Calculated properties

compound	symmetry	functional	result
hexagonal CsC8	P6/mmm	r2SCAN	elastic tensor component C11 587 GPa; elastic tensor component C12 83.3 GPa; elastic tensor component C13 5.1 GPa; elastic tensor component C33 52.9 GPa; elastic tensor component C44 3.7 GPa
TaFeIrAl	F-43m	r2SCAN	shear elastic modulus 97.4 GPa; E 256 GPa; Poisson ratio 0.31; ρ_calc 13.3 g/cm3; bulk modulus (K) 226 GPa; Ranganathan–Ostoja-Starzewski anisotropy index 0.60
CoNi2Zn8	Immm	r2SCAN	density of states at the Fermi level 0.25 per eV per atom
orthorhombic Pb3SnTe4	Pmn2_1	r²SCAN shifted to the HSE06 gap+SOC	calculated optical absorption onset relative to Eg 0.00 eV; direct absorption edge (α = 10 μm⁻¹) 1.09 eV; α_direct at λ = 589 nm 50 per μm; photovoltaic efficiency limit of a 0.5 μm film from direct optical transitions 26.1 %